Calculated properties

L21 AlScNi2 was studied in GGA-PBEsol (remark: not checked against measurements), where its Fermi surface area summed over both spins equals 34.5 Å⁻², its mean Fermi velocity equals 5.23 ×10⁵ m/s and its density of states at the Fermi level equals 0.555 states/(eV atom). Within ωB97M-V//ωB97X-D3(BJ), gaseous Sn(CF3) (name: (trifluoromethyl)tin) (remark: not checked against measurements) is found to have a vertical ionization energy of 7.78 eV, an adiabatic ionization energy of 7.69 eV, a vertical electron affinity of 1.52 eV, an adiabatic electron affinity of 1.63 eV and an anion vertical detachment energy of 1.69 eV. Ru(cyclo[C(CHCH3)CHCHCHCH])(dmpd) adsorbed on Ru(10-11) (dmpd: 2,4-dimethylpentadienyl) was studied in optB88-vdW//rev-vdW-DF2 (remark: the same calculation in rev-vdW-DF2 missed its lab check; close to its periodic image, so may depend on the cell's size; some starts fell apart, so it may be short-lived), where its formation energy (against Ru(s), CH4(g) and H2(g)) equals 10.09 eV. Within r²SCAN+rVV10, the band of the rock of SiH3 bonded to Si (2 modes per cell) at the reacting site after the step Si2H6(g) → Si2H5* + H* (at two bonded surface atoms (bare Ge and bare Ge)) on Si(110) surface with all other sites capped by H (in-plane cell area of 1.3 nm²) (remark: the product may have lower forms) is found to have a share of the named motion in the band of 68 %. Within rev-vdW-DF2//r²SCAN+rVV10, the removal of one surface atom as HfCl4(g) on rearranged form of bare monoclinic HfO2(001), after adsorbing 5.7 HCl per nm² (1.05 nm² cell) (remark: not checked against measurements; a rebuilt layer, which a real surface needn't reach; an upper bound) is found to have a removal energy (at the easiest site found, with any ligands taken from the surface) of 3.61 eV. Within HSE06-D3(BJ)//r²SCAN+rVV10, the etch step F2(g) → F (near the surface, with no covalent bond to it) + F (on the site's own Si), with none of the surface's bonds parted, where F isn't free, but shares its unpaired electron with O, 2.1 Å away (the first reaction of F2 near the Si-O back bond of (*O)3SiF) on α-cristobalite SiO2(101) with 4.9 single silanols per nm² (1.63 nm² cell) (remark: r2SCAN+rVV10 missed its lab check on barriers; a lower path may exist; a spin crossing wasn't calculated; another bond may react more easily) is found to have an activation barrier (from the adsorbed state) of 2.11 eV, a transition-state energy (relative to the separated reactants) of 2.05 eV and an overall barrier (largest rise from any state to a later one) of 2.11 eV. Within r²SCAN on r²SCAN+rVV10 geometries, a C atom (in C5H7O2; bonded to H and 2 C) of reacted acetylacetone (enol) (split into C5H7O2 (on Mo) and H (on Mo)) on p(2×1)-O/Mo(110) (0.5 ML, threefold hollow) (areal coverage of 0.89 per square nanometer) (remark: other products may be lower) is found to have a Bader charge of C (ground state) of 0.00 e, a Bader charge of C (with the core hole, counting its charge) of -1.27 e and an adsorbate's gain of Bader electrons with the core hole (which overstates the charge transfer) of 0.85. An O atom (bonded to 2 In and 2 Ga; 3.58 Å from the defect) at interstitial H (charge +1; as a hydroxyl; nearest metals Zn at 2.3 Å, In at 2.6 Å, Ga at 2.6 Å, Zn at 2.7 Å and In at 3.0 Å) in melt-quenched amorphous InGaZnO4 (quench rate 270 K/ps) was studied in r²SCAN (remark: such values missed their lab check; a learned potential made the glass), where its quadrupole coupling C_Q of ¹⁷O equals 4.48 MHz and its field-gradient asymmetry η equals 0.51. Within r²SCAN, Si replacing Ga neighboring N replacing O in monoclinic Ga2O3 (charge state 0, O site with 4 Ga neighbours at 1.87–2.07 Å and Ga site with 4 O neighbours at 1.84–1.87 Å) (remark: such values missed their lab check) is found to have an initial-state O 1s binding-energy shift from the perfect crystal (mean over 2 atoms 2.1 Å from the defect's centre) of 0.50 eV, an initial-state O 1s binding-energy shift from the perfect crystal (one atom 2.2 Å from the defect's centre) of 0.33 eV, an initial-state O 1s binding-energy shift from the perfect crystal (mean over 2 atoms 3.0 Å from the defect's centre) of -0.20 eV, an initial-state O 1s binding-energy shift from the perfect crystal (mean over 2 atoms 3.1 Å from the defect's centre) of -0.12 eV, an initial-state O 1s binding-energy shift from the perfect crystal (mean over 2 atoms 3.4 Å from the defect's centre) of -0.25 eV and an initial-state O 1s binding-energy shift from the perfect crystal (one atom 3.5 Å from the defect's centre) of -0.22 eV. A surface Co atom (bonded to 9 Co, and to 2 C of the adsorbate; 0.1 Å above the adsorbate-free surface's top heavy atom; one of 2 alike) beside intact adsorbed pyrrole on bare Co(0001) (coverage 1.19 per nm²) was studied in RPBE ΔSCF on r²SCAN+rVV10 geometries (remark: its lab check passed, but had no case like this; its calibration, in a metal, may not carry over; about the mean of a spin-split line), where its core-level Co 2p3/2 binding energy (from the Fermi level, calibrated to one measured line) equals 778.24 eV. Within optB88-vdW//rev-vdW-DF2, the reaction chain-C6* → CCCCC* + C* on Ni/Si-terminated NiSi(111) (chain-C6: a chain of bare carbon atoms) (remark: not checked against measurements; the surface itself rearranges) is found to have a reaction energy (each species adsorbed separately) of 0.11 eV. Within HSE06 (partly with r²SCAN force constants) + T-matrix, interstitial Cu in 4H-SiC in P63mc (4H polytype, charge +1) (remark: not checked against measurements; the defect's scattering is probably a little low; a weak resonance can come from the cell's size; from a small supercell, whose images affect the defect strongly) is found to have a resonant phonon-scattering frequency of 4.9 THz. Within B3LYP-D4/C-PCM, the third transition state in the aqueous cleavage of the Si-O bond of Si(OSiH3)2(OH)-OSiH3 (a cluster model of SiO2) by HF with acetic acid (3 further explicit waters, etchant at 1 mol/L, its parts already together, associative path; at this point: Si-O breaks) is found to have a Si-O distance (bond to the leaving group) of 2.180 Å and a magnitude of the imaginary frequency of 89 cm-1. Within r²SCAN+rVV10, the 180° domain wall on (31-40) in wurtzite ZnSe (an IDB* with a kink every 3½ cells, whose step moves those kinks) is found to have a mean bond length of Zn (inside a domain) of 2.444 Å, a mean bond length of Zn (at the wall) of 2.442 Å and a mean bond length of Zn (at the moving wall's transition state) of 2.438 Å. Within harmonic transition-state theory on rev-vdW-DF2, the reaction BHCl2* → BHCl* + Cl* on Rh(111) (remark: this method missed its lab check on barriers; further bonds break past the saddle) is found to have a log10 of the forward rate constant in s⁻¹ (200 °C) of 11.8, a log10 of the forward rate constant in s⁻¹ (300 °C) of 12.0, a log10 of the forward rate constant in s⁻¹ (400 °C) of 12.1, a log10 of the backward rate constant in s⁻¹ (300 °C, per site at unit coverages) of 9.8 and a log10 of the reaction probability per collision from the gas (300 °C) of 0.0. Within CCSD(T)//ωB97X-D3(BJ), the gas-phase dissociative electron attachment e⁻ + GeH(SiH3) → GeH⁻ + SiH3 (remark: not checked against measurements) is found to have a thermochemical threshold energy at 0 K of 1.25 eV. Within r²SCAN, an In atom (bonded to 6 O; 2.87 Å from the defect) at interstitial H (charge -1; as a hydroxyl; nearest metals Zn at 2.6 Å, In at 2.8 Å, In at 2.9 Å, In at 3.1 Å and In at 3.1 Å) in amorphous mixed oxide of indium, gallium and zinc in the atomic proportions 5:1:3 (remark: such values missed their lab check, which had only other elements; a learned potential made the glass; metals trap two of the electrons, and in HSE06 such forms are almost never as stable as charge +1; includes a lasting rearrangement of the glass) is found to have a quadrupole coupling C_Q of ¹¹⁵In of -190 MHz and a field-gradient asymmetry η of 0.44. Within r²SCAN+rVV10, the reaction Si-H + HF → Si-F + H2 of one molecule with one Si-H bond in hydrogenated silicon-rich silicon nitride (SRN, a-SiN:H, H atomic fraction 13%) represented by Si52N56H16 (at one 1.49 Å bond picked for a low transition state, with the attacked Si bonded to 1 H, 2 N and 1 Si, and the leaving H to 1 Si, with the molecule beside it, before it reacts) (remark: the glass is a bond-switching model) is found to have a distance from the attacked Si to the leaving H of 1.49 Å, a distance from the attacked Si to the molecule's F of 5.17 Å, a distance from the molecule's F to the transferred H of 0.97 Å and a distance from the leaving H to the transferred H of 4.57 Å. fcc Ir Σ11 (113)[1-10] symmetric tilt grain boundary containing Sc solute (one Ir atom replaced by solute per 0.86 nm² of GB, 1.3 Å from the boundary plane) was studied in r²SCAN (remark: this method missed its lab check), where its segregation energy from a substitutional site in bulk Ir (negative if bound) equals -0.10 eV. Within PW6B95-D3(BJ)//ωB97X-D3(BJ), gas-phase H2O activation by Pt(CH3)2 through oxidative addition to yield PtH(CH3)2(OH) (remark: the same calculation in ωB97M-V missed its lab check on transition metals' reaction enthalpies) is found to have a reaction enthalpy at 298 K of 15.6 kJ/mol. Within HSE, Mo replacing Ga in cubic GaAs is found to have an emission width at 300 K (hole capture at charge 0) of 0.28 eV. An O atom (bonded to 1 In and 2 Ga; 3.70 Å from the defect) at interstitial H (charge -1; as H on metal; nearest metals Ga at 1.6 Å, In at 1.9 Å, Ga at 2.7 Å, In at 2.9 Å and Ga at 3.0 Å) in amorphous In-Ga-O with In:Ga = 1:1 was studied in r²SCAN (remark: not checked against measurements; a learned potential made the glass; usually not the lowest form at this charge; without the cell's charged background, about 0.2 eV higher per unit of positive charge; with the core hole its sign may differ), where its initial-state O 1s binding-energy shift (relative to its element's mean in the defect-free film) equals -0.16 eV and its initial-state O 1s binding-energy shift (relative to the same atom without the defect) equals 0.12 eV. Within HSE06 ΔSCF on r²SCAN+rVV10 geometries, a C atom (in C10H24MoN3; bonded to 3 H and C; one of 6 alike) of the adsorbed product of the step N-H* + Mo(NtBu)2(NMe2)2 → N-Mo(NtBu)2(NMe2)* + HNMe2 on β-Si3N4 (0001) with surface densities of 6.0 nm⁻² for NH2 and 6.0 nm⁻² for NH (areal coverage of 0.67 per square nanometer) (remark: not checked against measurements; the product may have lower forms) is found to have a core-level C 1s binding-energy shift (relative to C bonded to 3 H and C in gaseous Mo(NtBu)2(NMe2)2) of -0.73 eV. the neutral complex [Ni(C3H2O4)(H2O)4] in water (octahedral, triplet, ligand bound by 2 carboxyl O; ligand, in any protonation state: malonate) was studied in B3LYP-D4/C-PCM with 12 explicit outer waters, where its mean bond length from Ni to the ligand's carboxyl O equals 2.053 Å, its mean bond length from Ni to water equals 2.109 Å, its number of hydrogen bonds donated to the outer waters equals 8 and its number of hydrogen bonds accepted from the outer waters equals 7.